DFT results

1. cubic VGaF3 (Pm-3m), -2% biaxial strain in the (001) plane: r2SCAN+rVV10 magnetic moment 0.00 μB per atom
2. cubic Cs2NaCoC6N6 (Fm-3m), +3.6% biaxial strain in the (001) plane: HSE06 density 2.398 g/cm³, mean distance to the nearest neighbour 1.629 Å, shortest distance from Cs to its first shell of neighbours 3.928 Å, longest distance from Cs to its first shell of neighbours 4.100 Å, strain normal to the (001) plane -1.175 %
3. CuAgHgSiS4 (I-4): PBEsol volume 20.1 Å³ per atom
4. triclinic C4H10N4O2 (P-1): LDA theoretical smallest direct gap 4.717 eV